First-principles data

Q: What does PBEsol give for Sr3AsSb [Pmmn]?
A: The mean electron mass is 0.42 electron masses.

Task: estimate the r²SCAN result for Lu₄Sc₃LaS₁₂ [Pm] (remark: doubtful).
Answer: mean electron mass 1.83 electron masses

Q: What does LAK give for Pb₄AsI₅ [C2/m]?
A: The mean electron mass is 0.23 electron masses.

Task: estimate the PBEsol result for RbK7H2Cl2Br4 [Cm] (remark: doubtful).
Answer: mean electron mass 0.76 electron masses

Q: What does PBEsol give for VAuAg₂Te₄ [P4̄2m] (remark: doubtful)?
A: The mean electron mass is 2.90 electron masses.

Task: estimate the optB88-vdW result for an atomically thin sheet of HfS₂ [R3̄m] (2-layer stack).
Answer: mean electron mass 0.41 electron masses

Q: What does PBEsol give for an atomically thin sheet of ZrSHCl [R3m] (1-layer)?
A: The mean electron mass is 2.42 electron masses.

Q: What does r²SCAN give for Hg₃BeS₄ [P4̄3m]?
A: The mean electron mass is 0.11 electron masses.

Q: What does TASK give for SrPb₃O₄ [Cmmm] (remark: doubtful)?
A: The mean electron mass is 0.21 electron masses.

Task: estimate the r²SCAN result for K2CaSn2S4 [C2/m].
Answer: mean electron mass 0.46 electron masses

Q: What does PBEsol give for WMoZrO₈ [Cm]?
A: The mean electron mass is 0.84 electron masses.

Task: estimate the r²SCAN result for LiTa3O8 [P21/c].
Answer: mean electron mass 1.77 electron masses